Computed values

InN, +1% (11-20) biaxial strain / SevenNet-l3i5+D3(BJ) (machine-learned potential) / energy relative to the unstrained structure: 2.048 meV/atom / average in-plane stress (σxx + σyy)/2 (tensile > 0): 2.082 GPa